First-principles data

We ran PBE on NbNiSi (space group #131) and found that its lattice parameter a is 3.939 Å, its length of lattice vector c is 6.062 Å, its mass density is 6.346 g/cm3, its average nearest-neighbor distance is 2.485 Å and its minimum distance between any two atoms is 2.485 Å.
When Ga substituting for Pt in W6RhPt (space group P4/mmm) (1 in 4) is calculated with PBEsol, the lattice parameter a is 3.947 Å, the length of lattice vector c is 7.849 Å, the ⟨d⟩ from the doped site to its 12 NNs is 2.790 Å and the ΔV/V (per-atom volumes) is -0.113 %.
We ran PBEsol on AlO4ScZn (space group #160) and found that its lattice parameter a is 3.218 Å and its length of lattice vector c is 25.27 Å.
When P substituting for N in TaMoCN (space group P-6m2) (1 in 8) is calculated with PBEsol, the lattice parameter a is 3.644 Å, the length of lattice vector c is 4.344 Å, the ⟨d⟩ from the doped site to its 5 NNs is 2.344 Å and the ΔV/V (per-atom volumes) is 3.124 %.
We ran PBE+D3(BJ) on an arsenic substitutional on sulfur in S2W (space group #194) (As doping level: 25%) and found that its lattice parameter a is 3.116 Å, its length of lattice vector c is 12.61 Å, its ⟨d⟩ from the doped site to its 3 NNs is 2.671 Å and its ΔV/V (per-atom volumes) is 1.483 %.
We ran LDA on Sb substituting for S (site 3 of 8) in HgZnS2 (space group P3m1) (12.5% Sb) and found that its lattice parameter a is 3.927 Å, its length of lattice vector c is 26.83 Å, its ⟨d⟩ from the doped site to its 4 NNs is 2.618 Å and its ΔV/V (per-atom volumes) is 3.718 %.
When a platinum substitutional on gold in AuIrMo6 (space group #200) (1 out of 4) is calculated with PBE, the lattice parameter a is 5.017 Å, the ⟨d⟩ from the doped site to its 12 NNs is 2.799 Å and the ΔV/V (per-atom volumes) is -0.441 %.
When CdO2Zn (space group #8) ((10-10) biaxial strain ε∥ = +3%, ordered-cell indexing) is calculated with PBE, the lattice parameter a is 5.709 Å, the b is 3.520 Å and the length of lattice vector c is 6.120 Å.